Relaxed structures from a DFT study of these cases:
- MoO2Cl2 adsorbed on a full inhibitor layer of butanethiol (bound by BuSH → C4H9S* + H*; 4.4 per nm²) on bare NiSi(010), in the setting Pnma, whose b is the shortest axis
- the reaction [C4H9S]* + MoO2Cl2 → Cl* + [C4H9S]MoO2Cl at a full inhibitor layer of butanethiol (bound by BuSH → C4H9S* + H*; 4.4 per nm²) on bare NiSi(010), in the setting Pnma, whose b is the shortest axis
- the reaction MoO2Cl2 → MoOCl2* + O* at a full inhibitor layer of butanethiol (bound by BuSH → C4H9S* + H*; 4.4 per nm²) on bare NiSi(010), in the setting Pnma, whose b is the shortest axis
- MoO2Cl2 adsorbed on a full inhibitor layer of butanethiol (bound by BuSH → C4H9S* + H*; 4.4 per nm²), less one molecule per cell, on bare NiSi(010), in the setting Pnma, whose b is the shortest axis
- the reaction MoO2Cl2 → MoO2Cl* + Cl* at a full inhibitor layer of butanethiol (bound by BuSH → C4H9S* + H*; 4.4 per nm²), less one molecule per cell, on bare NiSi(010), in the setting Pnma, whose b is the shortest axis
- the reaction MoO2Cl2 → MoOCl2* + O* at a full inhibitor layer of butanethiol (bound by BuSH → C4H9S* + H*; 4.4 per nm²), less one molecule per cell, on bare NiSi(010), in the setting Pnma, whose b is the shortest axis
- the reaction MoO2Cl2 → MoO2Cl2* (between the inhibitors) at a full inhibitor layer of butanethiol (bound by BuSH → C4H9S* + H*; 4.4 per nm²), less one molecule per cell, on bare NiSi(010), in the setting Pnma, whose b is the shortest axis
- the reaction [C4H9S]* + MoO2Cl2 → Cl* + [C4H9S]MoO2Cl at a full inhibitor layer of butanethiol (bound by BuSH → C4H9S* + H*; 4.4 per nm²), less one molecule per cell, on bare NiSi(010), in the setting Pnma, whose b is the shortest axis

They can include metastable forms and reference structures, such as a clean host or a free molecule. Learned potentials proposed many of the starting structures, and made any amorphous part.

A slab (C16Cl2H40MoNi40O2S4Si40), relaxed in r2SCAN+rVV10 with the first 32 atoms held:
145
Lattice="10.1792 0 0 0 11.0949 0 0 0 30" pbc="T T F"
Si 4.181 0.468 6
Si 9.271 0.468 6
Si 1.636 2.305 6
Si 6.726 2.305 6
Ni 5.048 3.819 6
Ni 10.138 3.819 6
Ni 2.503 4.502 6
Ni 7.593 4.502 6
Si 4.181 6.016 6
Si 9.271 6.016 6
Si 1.636 7.853 6
Si 6.726 7.853 6
Ni 5.048 9.367 6
Ni 10.138 9.367 6
Ni 2.503 10.049 6
Ni 7.593 10.049 6
Ni 2.586 1.045 7.674
Ni 7.676 1.045 7.674
Ni 0.041 1.728 7.674
Ni 5.131 1.728 7.674
Si 3.453 3.242 7.674
Si 8.543 3.242 7.674
Si 0.908 5.079 7.674
Si 5.998 5.079 7.674
Ni 2.586 6.593 7.674
Ni 7.676 6.593 7.674
Ni 0.041 7.276 7.674
Ni 5.131 7.276 7.674
Si 3.453 8.79 7.674
Si 8.543 8.79 7.674
Si 0.908 10.626 7.674
Si 5.998 10.626 7.674
Si 9.253 0.402 9.258
Si 1.699 2.321 9.311
Si 6.692 2.331 9.317
Ni 10.144 3.839 9.32
Ni 2.499 4.504 9.344
Si 4.172 6.011 9.315
Si 9.264 6.026 9.348
Si 1.624 7.852 9.339
Si 6.737 7.866 9.33
Ni 2.499 10.047 9.349
Si 4.177 0.466 9.353
Ni 5.018 3.822 9.404
Ni 7.576 4.527 9.381
Ni 10.115 9.343 9.36
Ni 5.033 9.376 9.384
Ni 7.567 10.033 9.371
Ni 0.057 1.733 10.728
Ni 7.703 1.071 10.923
Ni 5.128 7.288 10.942
Si 3.401 3.174 11.034
Si 8.568 3.208 10.966
Si 0.928 5.071 11.005
Si 5.972 5.187 11.016
Ni 2.59 6.586 10.999
Ni 7.679 6.653 11.038
Si 0.927 10.659 10.978
Ni 2.588 1.037 11.101
Ni 5.12 1.674 11.076
Ni 0.023 7.231 11.085
Si 3.384 8.794 11.076
Si 8.586 8.809 11.094
Si 6.005 10.619 11.069
Ni 7.558 4.493 12.417
Ni 5.003 3.842 12.461
Si 9.315 0.614 12.58
Si 6.744 2.432 12.569
Ni 10.11 3.834 12.586
Si 4.083 5.891 12.622
Si 1.563 7.928 12.564
Ni 4.981 9.255 12.608
Ni 10.109 9.57 12.618
Ni 7.592 10.143 12.571
Si 4.229 0.312 12.679
Ni 2.415 4.302 12.674
Si 9.197 5.984 12.74
Si 6.822 8.003 12.692
Ni 2.408 10.085 12.75
Si 1.747 2.066 12.941
O 0.125 1.754 13.418
H 1.755 7.338 13.894
S 7.546 0.878 14.02
H 9.096 6.702 14.043
H 7.157 7.398 14.005
S 4.395 7.521 14.114
O 4.43 0.979 14.211
S 1.021 4.965 14.215
H 2.349 2.107 14.451
S 1.066 10.208 14.619
Mo 2.887 0.481 15.153
H 5.922 5.984 15.165
H 0.153 8.141 15.334
H 0.449 2.963 15.454
C 5.178 6.684 15.549
H 3.346 5.565 15.645
C 0.626 4.005 15.714
C 7.923 1.261 15.787
H 4.286 3.3 15.782
H 5.935 3.901 15.827
H 1.869 8.246 15.807
C 0.919 8.778 15.785
H 9.012 1.187 15.867
H 7.626 2.303 15.93
H 8.703 4.43 15.861
H 5.679 7.467 16.122
H 1.528 4.042 16.331
C 4.073 5.994 16.345
C 9.616 4.601 16.446
Cl 3.973 9.884 16.411
H 6.118 0.393 16.55
C 5.071 3.661 16.454
H 9.73 5.687 16.524
H 7.458 10.372 16.45
C 7.196 0.311 16.711
H 3.541 6.751 16.928
Cl 2.033 1.377 17.115
H 5.349 2.835 17.113
H 9.848 9.958 17.087
C 4.583 4.869 17.245
C 0.507 9.255 17.164
H 1.335 9.802 17.621
H 9.366 7.63 17.659
H 9.469 2.908 17.77
C 9.48 4 17.842
H 3.764 4.556 17.901
H 5.373 5.246 17.903
H 7.334 4.187 18.021
H 0.875 7.307 18.014
C 0.102 8.084 18.056
C 7.52 0.57 18.179
H 8.6 0.473 18.342
H 7.266 1.606 18.429
H 0.196 4.25 18.423
C 8.233 4.486 18.564
H 8.223 5.576 18.646
H 6.996 9.672 18.854
H 5.68 10.834 18.963
C 6.757 10.713 19.092
C 10.064 8.517 19.5
H 8.165 4.073 19.572
H 9.299 9.294 19.563
H 0.805 8.924 19.923
H 9.744 7.682 20.126
H 7.001 10.882 20.142

A slab (C16Cl2H40MoNi40O2S4Si40, net moment 2 μB), relaxed in r2SCAN+rVV10 with the first 32 atoms held:
145
Lattice="10.1792 0 0 0 11.0949 0 0 0 30" pbc="T T F"
Si 4.181 0.468 6
Si 9.271 0.468 6
Si 1.636 2.305 6
Si 6.726 2.305 6
Ni 5.048 3.819 6
Ni 10.138 3.819 6
Ni 2.503 4.502 6
Ni 7.593 4.502 6
Si 4.181 6.016 6
Si 9.271 6.016 6
Si 1.636 7.853 6
Si 6.726 7.853 6
Ni 5.048 9.367 6
Ni 10.138 9.367 6
Ni 2.503 10.049 6
Ni 7.593 10.049 6
Ni 2.586 1.045 7.674
Ni 7.676 1.045 7.674
Ni 0.041 1.728 7.674
Ni 5.131 1.728 7.674
Si 3.453 3.242 7.674
Si 8.543 3.242 7.674
Si 0.908 5.079 7.674
Si 5.998 5.079 7.674
Ni 2.586 6.593 7.674
Ni 7.676 6.593 7.674
Ni 0.041 7.276 7.674
Ni 5.131 7.276 7.674
Si 3.453 8.79 7.674
Si 8.543 8.79 7.674
Si 0.908 10.626 7.674
Si 5.998 10.626 7.674
Si 9.253 0.399 9.258
Si 1.701 2.316 9.314
Si 6.69 2.331 9.316
Ni 10.145 3.839 9.321
Ni 2.5 4.501 9.348
Si 4.172 6.01 9.313
Si 9.263 6.028 9.349
Si 1.625 7.856 9.337
Si 6.736 7.867 9.328
Ni 2.499 10.05 9.35
Si 4.178 0.467 9.355
Ni 5.018 3.821 9.402
Ni 7.576 4.527 9.381
Ni 10.115 9.341 9.359
Ni 5.033 9.377 9.382
Ni 7.566 10.033 9.372
Ni 0.056 1.732 10.726
Ni 7.701 1.069 10.92
Ni 5.127 7.289 10.936
Si 3.409 3.17 11.034
Si 8.565 3.205 10.963
Si 0.924 5.083 10.999
Si 5.972 5.187 11.015
Ni 2.591 6.595 10.995
Ni 7.677 6.654 11.038
Si 0.927 10.654 10.982
Ni 2.591 1.031 11.105
Ni 5.122 1.669 11.082
Ni 0.022 7.238 11.086
Si 3.385 8.807 11.079
Si 8.583 8.81 11.092
Si 5.996 10.618 11.074
Ni 7.559 4.491 12.415
Ni 5.007 3.842 12.46
Si 9.317 0.608 12.577
Si 6.746 2.427 12.573
Ni 10.108 3.84 12.58
Si 4.089 5.894 12.615
Si 1.567 7.935 12.562
Ni 4.976 9.25 12.61
Ni 10.108 9.559 12.623
Ni 7.591 10.142 12.567
Si 4.249 0.324 12.727
Ni 2.412 4.324 12.654
Si 9.194 5.988 12.739
Si 6.819 8.005 12.693
Ni 2.403 10.104 12.772
Si 1.726 2.107 12.884
O 0.129 1.743 13.412
H 1.773 7.34 13.887
S 7.553 0.867 14.009
H 9.096 6.703 14.043
H 7.164 7.404 14.005
S 4.401 7.513 14.111
O 4.494 0.934 14.244
S 1.026 4.967 14.21
H 2.326 2.037 14.347
S 1.01 10.13 14.641
H 5.94 5.977 15.145
Mo 2.862 0.406 15.153
H 0.498 2.946 15.441
H 0.137 8.045 15.372
C 5.197 6.673 15.537
H 3.369 5.548 15.64
H 4.35 3.302 15.732
C 0.654 3.991 15.704
C 7.926 1.228 15.781
H 5.997 3.905 15.815
H 1.857 8.185 15.82
C 0.898 8.7 15.804
H 9.014 1.151 15.863
H 7.63 2.268 15.933
H 8.724 4.381 15.856
H 5.699 7.457 16.108
H 1.557 4.044 16.318
C 4.1 5.976 16.337
C 5.122 3.654 16.422
C 9.635 4.563 16.441
Cl 3.963 9.819 16.42
H 7.457 10.333 16.427
H 6.116 0.353 16.522
H 9.732 5.65 16.524
C 7.192 0.27 16.692
H 3.57 6.73 16.928
Cl 2.155 1.409 17.134
H 5.389 2.817 17.072
H 9.83 9.887 17.104
C 4.621 4.848 17.227
C 0.499 9.196 17.181
H 1.328 9.761 17.615
H 9.388 7.56 17.709
H 9.504 2.862 17.758
C 9.509 3.954 17.834
H 3.803 4.519 17.876
H 5.406 5.226 17.89
H 7.361 4.132 18.021
H 0.904 7.269 18.06
C 0.118 8.034 18.095
C 7.509 0.523 18.163
H 8.589 0.426 18.33
H 7.254 1.559 18.414
H 0.225 4.208 18.413
C 8.261 4.431 18.562
H 8.247 5.521 18.649
H 6.982 9.624 18.83
H 5.666 10.786 18.937
C 6.742 10.664 19.069
C 10.079 8.483 19.533
H 8.198 4.015 19.569
H 9.312 9.259 19.588
H 0.819 8.896 19.954
H 6.982 10.831 20.12
H 9.761 7.653 20.167

A slab (C16H40Ni40S4Si40), relaxed in r2SCAN+rVV10 with the first 32 atoms held:
140
Lattice="10.1792 0 0 0 11.0949 0 0 0 27.5" pbc="T T F"
Si 4.181 0.468 6
Si 9.271 0.468 6
Si 1.636 2.305 6
Si 6.726 2.305 6
Ni 5.048 3.819 6
Ni 10.138 3.819 6
Ni 2.503 4.502 6
Ni 7.593 4.502 6
Si 4.181 6.016 6
Si 9.271 6.016 6
Si 1.636 7.853 6
Si 6.726 7.853 6
Ni 5.048 9.367 6
Ni 10.138 9.367 6
Ni 2.503 10.049 6
Ni 7.593 10.049 6
Ni 2.586 1.045 7.674
Ni 7.676 1.045 7.674
Ni 0.041 1.728 7.674
Ni 5.131 1.728 7.674
Si 3.453 3.242 7.674
Si 8.543 3.242 7.674
Si 0.908 5.079 7.674
Si 5.998 5.079 7.674
Ni 2.586 6.593 7.674
Ni 7.676 6.593 7.674
Ni 0.041 7.276 7.674
Ni 5.131 7.276 7.674
Si 3.453 8.79 7.674
Si 8.543 8.79 7.674
Si 0.908 10.626 7.674
Si 5.998 10.626 7.674
Si 4.192 0.454 9.325
Si 9.283 0.473 9.34
Si 1.632 2.317 9.317
Si 6.691 2.34 9.306
Si 4.176 6.009 9.314
Si 9.269 6.016 9.334
Si 1.638 7.86 9.329
Si 6.736 7.873 9.311
Ni 5.029 9.357 9.328
Ni 10.122 9.369 9.347
Ni 2.501 10.038 9.337
Ni 5.014 3.825 9.406
Ni 10.134 3.826 9.362
Ni 2.486 4.503 9.358
Ni 7.587 4.507 9.395
Ni 7.58 10.048 9.359
Ni 7.623 1.053 10.912
Ni 2.604 1.032 10.958
Si 8.582 3.193 11.038
Si 0.909 5.138 11.04
Si 5.973 5.171 11.024
Ni 2.615 6.606 10.993
Ni 7.677 6.631 10.996
Ni 0.04 7.293 11.008
Ni 5.153 7.29 10.96
Si 0.96 10.634 10.974
Si 5.937 10.581 11.024
Ni 0.094 1.736 11.068
Ni 5.097 1.677 11.064
Si 3.402 3.206 11.052
Si 3.441 8.783 11.062
Si 8.543 8.788 11.05
Ni 7.539 4.486 12.449
Si 9.217 0.415 12.474
Ni 4.995 3.868 12.504
Ni 7.496 10.092 12.526
Si 4.151 0.312 12.613
Si 1.679 2.321 12.649
Si 6.699 2.417 12.577
Ni 10.145 3.853 12.623
Ni 2.454 4.48 12.641
Si 4.119 5.98 12.643
Si 9.204 5.978 12.626
Si 1.571 7.854 12.606
Ni 10.108 9.445 12.571
Si 6.805 7.956 12.653
Ni 4.984 9.281 12.706
Ni 2.421 10.015 12.656
H 1.643 7.221 13.938
S 7.59 0.783 13.96
H 1.988 1.687 13.951
H 9.311 6.644 13.958
H 7.171 7.345 13.953
S 4.361 7.588 14.232
S 1.108 4.626 14.444
S 1.002 10.23 14.414
H 5.991 5.997 15.035
H 1.467 2.452 15.508
C 5.338 6.721 15.525
H 0.519 8.21 15.665
H 2.244 8.596 15.7
C 7.745 0.758 15.803
C 1.242 9.02 15.782
C 1.308 3.472 15.858
H 3.638 5.48 15.908
H 7.988 9.727 15.916
H 6.315 10.257 15.949
H 8.788 0.985 16.032
H 5.963 7.471 16.014
H 6.446 4.099 16.104
H 7.106 1.568 16.16
H 4.866 3.337 16.248
H 9.369 3.327 16.15
C 7.317 10.494 16.325
H 2.205 3.789 16.399
C 4.373 6.049 16.489
C 0.08 3.55 16.751
C 5.644 3.865 16.809
H 3.812 6.818 17.03
H 10.13 4.576 17.115
C 1.05 9.738 17.107
H 0.06 10.207 17.125
H 1.779 10.553 17.192
H 0.291 1.565 17.548
C 5.076 5.114 17.473
H 6.048 3.179 17.557
C 0.167 2.585 17.93
C 7.33 10.442 17.851
H 5.874 5.655 17.996
H 7.655 8.301 18
H 5.956 8.778 18.071
H 6.63 0.093 18.243
H 4.354 4.817 18.241
H 0.48 7.966 18.18
H 8.32 10.733 18.217
H 8.215 2.415 18.277
H 2.187 8.351 18.296
C 1.185 8.796 18.299
C 6.966 9.06 18.381
H 1.071 2.799 18.512
C 9.123 2.656 18.834
H 8.997 3.659 19.248
H 7 9.028 19.471
C 0.934 9.501 19.625
H 9.195 1.956 19.669
H 10.095 9.896 19.668
H 1.619 10.341 19.757
H 1.064 8.826 20.472

A slab (C16Cl2H40MoNi40O2S4Si40), relaxed in r2SCAN+rVV10 with the first 32 atoms held:
145
Lattice="10.1792 0 0 0 11.0949 0 0 0 30" pbc="T T F"
Si 4.181 0.468 6
Si 9.271 0.468 6
Si 1.636 2.305 6
Si 6.726 2.305 6
Ni 5.048 3.819 6
Ni 10.138 3.819 6
Ni 2.503 4.502 6
Ni 7.593 4.502 6
Si 4.181 6.016 6
Si 9.271 6.016 6
Si 1.636 7.853 6
Si 6.726 7.853 6
Ni 5.048 9.367 6
Ni 10.138 9.367 6
Ni 2.503 10.049 6
Ni 7.593 10.049 6
Ni 2.586 1.045 7.674
Ni 7.676 1.045 7.674
Ni 0.041 1.728 7.674
Ni 5.131 1.728 7.674
Si 3.453 3.242 7.674
Si 8.543 3.242 7.674
Si 0.908 5.079 7.674
Si 5.998 5.079 7.674
Ni 2.586 6.593 7.674
Ni 7.676 6.593 7.674
Ni 0.041 7.276 7.674
Ni 5.131 7.276 7.674
Si 3.453 8.79 7.674
Si 8.543 8.79 7.674
Si 0.908 10.626 7.674
Si 5.998 10.626 7.674
Si 4.188 0.437 9.307
Si 9.269 0.496 9.344
Si 1.63 2.32 9.332
Si 6.709 2.334 9.304
Ni 7.57 4.517 9.337
Si 4.202 5.972 9.306
Si 9.245 6.023 9.328
Si 1.627 7.862 9.316
Si 6.752 7.865 9.321
Ni 10.114 9.384 9.342
Ni 5.027 3.811 9.367
Ni 10.125 3.833 9.371
Ni 2.496 4.496 9.382
Ni 5.046 9.352 9.351
Ni 2.498 10.04 9.375
Ni 7.579 10.049 9.362
Ni 7.651 1.056 10.937
Ni 5.185 7.213 10.944
Si 0.897 10.716 10.948
Ni 2.618 1.065 10.979
Ni 5.083 1.676 11.003
Si 8.529 3.281 11.047
Si 0.885 5.175 11.007
Ni 2.619 6.583 10.959
Ni 7.661 6.602 11.013
Ni 0.018 7.314 10.981
Si 3.464 8.697 10.993
Ni 0.05 1.765 11.099
Si 3.478 3.241 11.087
Si 6.03 5.038 11.125
Si 8.518 8.803 11.078
Si 5.971 10.603 11.056
Si 6.654 2.393 12.412
Ni 10.127 9.47 12.538
Ni 2.431 10 12.466
Si 4.157 0.291 12.638
Si 9.172 0.459 12.594
Si 1.674 2.359 12.63
Ni 10.159 3.882 12.565
Ni 2.441 4.523 12.585
Si 4.109 6.019 12.622
Si 9.218 6.014 12.626
Si 1.563 7.854 12.571
Ni 4.984 9.241 12.58
Ni 7.501 10.095 12.593
Ni 7.589 4.431 12.738
Si 6.788 7.934 12.673
Ni 4.947 3.904 12.785
H 1.98 1.749 13.934
H 9.345 6.685 13.945
H 1.596 7.261 13.926
H 7.107 7.27 13.96
S 4.318 7.62 14.171
S 1.162 10.341 14.255
S 7.879 0.624 14.443
S 1.087 4.614 14.375
Cl 4.491 0.816 14.686
Mo 6.569 3.083 14.741
O 4.946 3.767 14.74
O 7.653 4.483 14.699
H 8.912 8.954 15.132
H 0.726 2.443 15.411
H 5.936 6.271 15.37
H 2.578 8.795 15.433
C 1.207 3.369 15.73
C 5.118 6.927 15.67
H 7.257 9.163 15.65
C 1.682 9.35 15.715
H 2.265 3.163 15.916
H 3.686 5.362 15.948
C 8.293 9.385 15.927
H 0.898 8.629 15.956
C 8.488 10.888 15.966
H 9.534 0.075 16.088
H 5.537 7.795 16.189
C 4.105 6.19 16.528
H 9.513 6.914 16.453
H 2.638 11.091 16.538
H 9.66 4.237 16.665
H 7.904 0.264 16.76
H 7.798 6.772 16.782
H 3.274 6.852 16.795
C 0.497 3.939 16.947
C 1.975 10.289 16.877
Cl 6.792 2.533 17.048
C 8.727 7.21 17.154
H 1.055 10.774 17.22
H 1.011 4.846 17.286
C 8.629 8.727 17.266
H 5.685 5.104 17.502
H 9.578 9.128 17.642
H 10.057 2.042 17.735
H 3.565 9.106 17.708
C 4.778 5.646 17.786
H 3.599 3.846 17.954
H 7.872 9.007 18.007
C 2.626 9.559 18.048
C 0.427 2.924 18.084
H 8.949 6.75 18.119
H 1.438 2.584 18.341
H 5.097 6.483 18.419
H 1.984 8.731 18.371
C 3.866 4.711 18.566
H 3.561 0.218 18.91
H 2.94 5.212 18.865
H 8.899 3.812 19.069
C 2.899 10.498 19.215
C 9.916 3.499 19.313
H 4.354 4.339 19.468
H 1.971 10.945 19.581
H 0.278 4.37 19.692
H 3.371 9.976 20.049
H 9.858 2.766 20.12

A slab (C16Cl2H40MoNi40O2S4Si40), relaxed in r2SCAN+rVV10 with the first 32 atoms held:
145
Lattice="10.1792 0 0 0 11.0949 0 0 0 30" pbc="T T F"
Si 4.181 0.468 6
Si 9.271 0.468 6
Si 1.636 2.305 6
Si 6.726 2.305 6
Ni 5.048 3.819 6
Ni 10.138 3.819 6
Ni 2.503 4.502 6
Ni 7.593 4.502 6
Si 4.181 6.016 6
Si 9.271 6.016 6
Si 1.636 7.853 6
Si 6.726 7.853 6
Ni 5.048 9.367 6
Ni 10.138 9.367 6
Ni 2.503 10.049 6
Ni 7.593 10.049 6
Ni 2.586 1.045 7.674
Ni 7.676 1.045 7.674
Ni 0.041 1.728 7.674
Ni 5.131 1.728 7.674
Si 3.453 3.242 7.674
Si 8.543 3.242 7.674
Si 0.908 5.079 7.674
Si 5.998 5.079 7.674
Ni 2.586 6.593 7.674
Ni 7.676 6.593 7.674
Ni 0.041 7.276 7.674
Ni 5.131 7.276 7.674
Si 3.453 8.79 7.674
Si 8.543 8.79 7.674
Si 0.908 10.626 7.674
Si 5.998 10.626 7.674
Si 9.29 0.449 9.325
Si 4.182 0.476 9.345
Si 1.647 2.299 9.336
Si 6.686 2.338 9.302
Ni 2.504 4.503 9.337
Si 4.17 6.017 9.326
Si 9.268 6.021 9.34
Si 1.635 7.85 9.345
Si 6.732 7.87 9.322
Ni 2.506 10.055 9.321
Ni 5.019 3.83 9.409
Ni 10.136 3.813 9.355
Ni 7.575 4.52 9.367
Ni 5.03 9.376 9.359
Ni 10.125 9.354 9.358
Ni 7.576 10.044 9.358
Ni 7.66 1.05 10.895
Ni 2.608 1.048 11.048
Ni 0.054 1.729 11.016
Si 8.525 3.187 10.973
Si 0.941 5.118 10.957
Si 5.992 5.18 11.033
Ni 2.609 6.612 11.037
Ni 7.693 6.629 10.997
Ni 5.135 7.294 10.961
Si 8.542 8.768 11.046
Si 0.978 10.613 10.987
Si 5.949 10.636 11.041
Ni 5.111 1.698 11.086
Si 3.424 3.231 11.059
Ni 0.038 7.248 11.064
Si 3.405 8.804 11.053
Ni 7.609 4.52 12.442
Si 9.252 0.433 12.529
Ni 10.096 3.801 12.498
Ni 5.013 3.886 12.512
Ni 10.073 9.46 12.531
Ni 7.523 10.088 12.527
Si 1.615 2.318 12.607
Si 6.735 2.443 12.552
Ni 2.417 4.462 12.625
Si 1.575 7.926 12.598
Si 6.737 7.958 12.64
Ni 4.971 9.323 12.61
Si 4.145 0.358 12.694
Si 4.141 5.966 12.67
Ni 2.406 10.048 12.68
Si 9.27 6.084 12.785
H 6.995 7.255 13.919
S 7.565 0.812 13.954
H 8.975 6.918 14
H 1.589 7.384 13.975
H 1.63 1.71 14.09
S 0.721 5.053 14.111
S 4.34 7.65 14.147
Cl 4.395 1.248 14.67
S 1.581 10.44 14.776
H 8.089 4.794 14.864
H 8.756 3.28 15.457
H 2.194 8.244 15.461
H 6.229 10.102 15.578
C 8.661 4.344 15.69
C 10.046 4.96 15.746
H 6.085 7.023 15.703
C 7.498 0.724 15.805
H 4.659 5.033 15.802
C 5.002 7.161 15.78
O 2.498 3.172 15.861
Mo 1.858 1.595 15.988
C 1.96 9.151 16.019
H 7.892 9.723 16.006
H 6.765 1.483 16.091
H 3.228 5.977 16.123
H 9.998 6.007 16.067
H 8.485 1.001 16.17
C 7.067 10.418 16.208
C 4.304 5.926 16.328
H 0.545 4.41 16.398
H 4.808 8.035 16.408
H 10.113 8.568 16.389
O 0.237 1.769 16.455
H 2.857 9.466 16.555
H 6.879 4.12 16.842
C 7.876 4.551 16.982
C 0.803 8.906 16.968
H 7.723 5.627 17.131
H 1.526 6.956 17.527
H 0.511 9.843 17.455
C 6.655 10.344 17.679
Cl 2.92 0.676 17.816
C 4.529 5.791 17.833
H 5.748 10.942 17.821
H 4.356 3.629 17.917
H 6.379 9.307 17.901
H 5.603 5.824 18.046
C 1.165 7.866 18.024
H 8.748 2.89 18.068
C 8.526 3.948 18.221
H 2.852 4.474 18.229
H 4.092 6.662 18.334
C 3.93 4.512 18.4
H 9.323 7.152 18.36
H 7.953 0.77 18.539
H 9.469 4.443 18.463
H 8.669 10.258 18.48
H 2.004 8.241 18.62
C 7.737 10.801 18.649
C 10.175 7.524 18.937
H 7.873 4.042 19.091
H 4.108 4.431 19.474
H 9.838 8.403 19.49
H 0.266 6.756 19.664
H 7.433 10.633 19.684

A slab (C12ClH31Ni40S3Si40), relaxed in r2SCAN+rVV10 with the first 32 atoms held:
127
Lattice="10.1792 0 0 0 11.0949 0 0 0 30" pbc="T T F"
Si 4.181 0.468 6
Si 9.271 0.468 6
Si 1.636 2.305 6
Si 6.726 2.305 6
Ni 5.048 3.819 6
Ni 10.138 3.819 6
Ni 2.503 4.502 6
Ni 7.593 4.502 6
Si 4.181 6.016 6
Si 9.271 6.016 6
Si 1.636 7.853 6
Si 6.726 7.853 6
Ni 5.048 9.367 6
Ni 10.138 9.367 6
Ni 2.503 10.049 6
Ni 7.593 10.049 6
Ni 2.586 1.045 7.674
Ni 7.676 1.045 7.674
Ni 0.041 1.728 7.674
Ni 5.131 1.728 7.674
Si 3.453 3.242 7.674
Si 8.543 3.242 7.674
Si 0.908 5.079 7.674
Si 5.998 5.079 7.674
Ni 2.586 6.593 7.674
Ni 7.676 6.593 7.674
Ni 0.041 7.276 7.674
Ni 5.131 7.276 7.674
Si 3.453 8.79 7.674
Si 8.543 8.79 7.674
Si 0.908 10.626 7.674
Si 5.998 10.626 7.674
Si 4.189 0.479 9.349
Si 9.278 0.476 9.331
Si 1.65 2.309 9.333
Si 6.693 2.333 9.317
Si 4.163 6.004 9.32
Si 9.274 6.005 9.329
Si 1.637 7.85 9.337
Si 6.731 7.871 9.307
Ni 5.04 9.371 9.341
Ni 2.516 10.047 9.348
Ni 7.569 10.053 9.346
Ni 5.011 3.815 9.395
Ni 10.14 3.817 9.357
Ni 2.484 4.501 9.37
Ni 7.584 4.505 9.384
Ni 10.119 9.371 9.353
Ni 7.666 1.059 10.922
Si 0.946 10.687 10.934
Ni 2.616 1.065 11.03
Si 8.58 3.21 11.033
Si 0.903 5.132 11.043
Si 5.967 5.15 11.019
Ni 2.607 6.602 11.037
Ni 7.671 6.607 10.974
Ni 0.048 7.277 10.996
Ni 5.158 7.265 10.957
Si 3.457 8.729 10.998
Si 8.51 8.742 11.002
Si 5.951 10.623 11.046
Ni 5.115 1.695 11.095
Ni 0.069 1.752 11.052
Si 3.414 3.214 11.077
Ni 7.553 4.499 12.448
Ni 10.082 9.446 12.411
Ni 2.432 10.017 12.432
Ni 4.997 3.893 12.529
Ni 7.539 10.07 12.504
Si 9.287 0.413 12.558
Si 6.717 2.437 12.564
Ni 10.131 3.878 12.639
Si 9.2 6.01 12.624
Si 1.559 7.927 12.635
Si 6.76 7.939 12.626
Ni 4.96 9.281 12.61
Si 4.146 0.332 12.684
Si 1.604 2.295 12.686
Ni 2.45 4.473 12.652
Si 4.122 6.006 12.692
H 7.051 7.27 13.92
S 7.589 0.74 13.96
H 1.701 1.614 14
H 9.281 6.685 13.953
H 1.535 7.32 13.991
S 4.266 7.655 14.259
S 1.14 4.687 14.435
Cl 4.326 1.061 14.699
H 6.036 5.325 14.842
H 10.02 2.311 15.507
H 2.317 2.83 15.492
H 7.722 9.42 15.525
C 5.258 7.117 15.715
H 6.194 7.675 15.684
H 6.119 10.109 15.732
C 7.699 0.447 15.795
C 1.556 3.541 15.809
H 4.579 5.073 15.781
C 5.525 5.628 15.765
H 7.253 3.516 15.968
H 8.75 0.565 16.057
C 7.149 10.161 16.097
H 0.902 0.144 16.291
H 7.113 1.241 16.26
C 0.303 2.862 16.335
H 9.762 3.634 16.626
H 1.992 4.192 16.574
H 4.68 7.45 16.581
H 2.378 0.947 16.793
H 5.813 3.143 16.921
C 6.726 3.746 16.9
H 7.32 5.817 16.93
C 6.394 5.23 16.951
C 1.371 0.684 17.12
C 0.564 1.918 17.508
H 9.161 8.895 17.533
C 7.197 9.81 17.585
H 7.36 3.436 17.734
H 6.636 8.881 17.727
H 9.776 1.613 17.925
H 5.888 5.477 17.892
H 1.465 11.086 17.959
C 8.609 9.628 18.128
H 9.176 10.559 18.108
H 6.666 10.577 18.16
H 1.076 2.461 18.311
H 8.591 9.277 19.162
